We ran LDA on delafossite ScCuO2 (space group R-3m) (at 1.5 GPa) (remark: doubtful) and found that its directionally averaged hole effective mass (harmonic mean) is 0.871 m₀.
When MgGeN<sub>2</sub> (space group #156) is calculated with LAK (remark: doubtful), the directionally averaged hole effective mass (harmonic mean) is 0.737 m₀.
When AgLiTa<sub>2</sub>O<sub>6</sub> (space group #146) is calculated with optB88-vdW (remark: doubtful), the directionally averaged hole effective mass (harmonic mean) is 1.894 m₀.
We ran LDA on InGa2AlO6 (space group R3) (-0.75% uniaxial strain along [1-100]) (remark: doubtful) and found that its directionally averaged hole effective mass (harmonic mean) is 1.657 m₀.
When BaSnO<sub>2</sub> (space group #129) is calculated with rev-vdW-DF2, the directionally averaged hole effective mass (harmonic mean) is 1.760 m₀.
When BiGeSbTe4 (space group R-3m) (at 2 GPa) is calculated with r²SCAN+rVV10, the directionally averaged hole effective mass (harmonic mean) is 0.042 m₀.
When ZrTi3O8 (space group C222) is calculated with GFN1-xTB (tight binding) (remark: doubtful), the directionally averaged hole effective mass (harmonic mean) is 3.544 m₀.
We ran GFN1-xTB (tight binding) on α-Si<sub>3</sub>N<sub>4</sub> (space group #159) (-1.5% biaxial strain parallel to (11-20), zero out-of-plane strain) (remark: doubtful) and found that its directionally averaged hole effective mass (harmonic mean) is 2.381 m₀.
We ran PW91 on cubic perovskite BaTiO<sub>3</sub> (applied [110]–[001] shear of +3.6%) and found that its directionally averaged hole effective mass (harmonic mean) is 1.171 m₀, its strain energy is 6.653 meV atom⁻¹ and its shearing stress is 4.511 GPa.
When ordered Ga<sub>0.5</sub>Al<sub>0.5</sub>Sb (space group #8) is calculated with revPBE+D3, the directionally averaged hole effective mass (harmonic mean) is 0.108 m₀.
When a 2D form of Sn<sub>3</sub>Ge<sub>5</sub>S<sub>3</sub>Se<sub>5</sub> is calculated with PBE, the directionally averaged hole effective mass (harmonic mean) is 0.357 m₀.
We ran rev-vdW-DF2 on h-BN (space group P63/mmc) (+1.8% shear strain between [1-100] and [11-20]) (remark: doubtful) and found that its directionally averaged hole effective mass (harmonic mean) is 0.960 m₀.
We ran LDA on ordered CdSe<sub>0.2</sub>Te<sub>0.8</sub> (space group #82) (+4.5% uniaxial strain parallel to [110]) and found that its directionally averaged hole effective mass (harmonic mean) is 0.106 m₀, its strain energy is 6.777 meV atom⁻¹ and its uniaxial tensile stress (negative in compression) is 1.541 GPa.
We ran PBEsol on HfSiC2 (space group P3m1) and found that its directionally averaged hole effective mass (harmonic mean) is 1.050 m₀, its isotropic shear modulus μ (Hill approximation) is 43.02 GPa, its isotropic Young's modulus in the Voigt–Reuss–Hill (VRH) scheme is 119.4 GPa, its elastic constant C<sub>11</sub> is 301.7 GPa and its elastic constant C<sub>12</sub> is 99.75 GPa.
We ran PBEsol on ordered AlAs<sub>0.5</sub>Sb<sub>0.5</sub> (space group #31) (-4.5% [010] uniaxial strain, lateral dimensions fixed) (remark: doubtful) and found that its directionally averaged hole effective mass (harmonic mean) is 0.311 m₀.
We ran mBJ on MgTaNbO<sub>6</sub> (space group #102) and found that its directionally averaged hole effective mass (harmonic mean) is 2.198 m₀.
We ran PBE+rVV10L on K2NaAsCl6 (space group Fm-3m) (at 4 GPa) and found that its directionally averaged hole effective mass (harmonic mean) is 2.002 m₀.
When CsTlCl3 (space group Fm-3m) (-2% uniaxial strain along [111]) is calculated with PBE, the directionally averaged hole effective mass (harmonic mean) is 0.648 m₀, the strain energy is 0.400 meV atom⁻¹ and the uniaxial tensile stress (negative in compression) is -0.187 GPa.
When Hg2CrO4 (space group C2/c) is calculated with AM05, the directionally averaged hole effective mass (harmonic mean) is 0.600 m₀.
When PbZrBr6 (space group P312) is calculated with r²SCAN+D3(BJ), the directionally averaged hole effective mass (harmonic mean) is 1.715 m₀.
When Föppl-structure LiO is calculated with r2SCAN, the directionally averaged hole effective mass (harmonic mean) is 3.050 m₀.
When BaSrHf2O6 (space group P4/mmm) (+1.2% uniaxial strain along [001]) is calculated with rev-vdW-DF2, the directionally averaged hole effective mass (harmonic mean) is 1.163 m₀.
When Al<sub>2</sub>InGaO<sub>6</sub> (space group #146) (+1.6% [11-20] uniaxial strain, lateral dimensions fixed) is calculated with PBEsol (remark: doubtful), the directionally averaged hole effective mass (harmonic mean) is 1.676 m₀.
We ran PBE on Au<sub>2</sub>BiAsO<sub>8</sub> (space group #5) (+2% uniaxial strain parallel to [100]) (remark: doubtful) and found that its directionally averaged hole effective mass (harmonic mean) is 4.149 m₀.